Computed values

We ran optB88-vdW//rev-vdW-DF2 on the reaction 13/3 ScSi(s) + ScCp2Cl(g) → 1/3 ScCl3(s) + 5 ScH2(s) + 13/3 SiC(s) + 17/3 C(s) (remark: this method missed its lab check, putting depositions too far uphill) and found that its ΔE_el for the reaction is -6.46 eV, its reaction free energy ΔG(T = 200 °C, p_i = 1 bar for each gas) is -5.58 eV, its reaction free energy ΔG(T = 300 °C, p_i = 1 bar for each gas) is -5.22 eV and its reaction free energy ΔG(T = 400 °C, p_i = 1 bar for each gas) is -4.85 eV.
When the reaction Cu(acac)2(g) + 1/2 (CH3)2NNH2(g) → Cu(s) + 4/3 Hacac(g) + 2/3 CH3CCH(g) + 2/3 CH2CO(g) + 1/2 CH2NH(g) + 1/2 HCN(g) + 2/3 H2O(g) (Hacac: acetylacetone (enol), acac: acetylacetonate) is calculated with RPBE//rev-vdW-DF2 (remark: this method missed its lab check, putting depositions too far uphill), the ΔE_el for the reaction is 1.56 eV, the reaction free energy ΔG(T = 200 °C, p_i = 1 bar for each gas) is -0.98 eV, the reaction free energy ΔG(T = 300 °C, p_i = 1 bar for each gas) is -1.44 eV and the reaction free energy ΔG(T = 400 °C, p_i = 1 bar for each gas) is -1.91 eV.
When the reaction Mo(C6H6)2(g) + 3 SiH2Cl2(g) → MoSi2(s) + 2 C6H6(g) + SiCl2(g) + H2(g) + 4 HCl(g) is calculated with optB88-vdW//rev-vdW-DF2 (remark: this method missed its lab check, putting depositions too far uphill), the ΔE_el for the reaction is 1.73 eV, the reaction free energy ΔG(T = 200 °C, p_i = 1 bar for each gas) is -0.89 eV, the reaction free energy ΔG(T = 300 °C, p_i = 1 bar for each gas) is -1.40 eV and the reaction free energy ΔG(T = 400 °C, p_i = 1 bar for each gas) is -1.92 eV.
When the reaction Ir(hfac)(CO)2(g) + 1/2 N2H4(g) → Ir(s) + 2 CF3CHO(g) + HCN(g) + 2 CO(g) (hfac: hexafluoroacetylacetonate) is calculated with rev-vdW-DF2 (remark: this method missed its lab check, putting depositions too far uphill), the ΔE_el for the reaction is 3.20 eV, the reaction free energy ΔG(T = 200 °C, p_i = 1 bar for each gas) is 0.01 eV, the reaction free energy ΔG(T = 300 °C, p_i = 1 bar for each gas) is -0.58 eV and the reaction free energy ΔG(T = 400 °C, p_i = 1 bar for each gas) is -1.17 eV.